Calculated properties

Calculations on Mg4SnGeO8 (space group Cm) with WC (remark: doubtful: it includes the strain energy of another functional's geometry) yield a ΔH_mix relative to Mg2GeO4 (Cmc21) and Mg2SnO4 (Cmc21) of 8.920 meV atom⁻¹.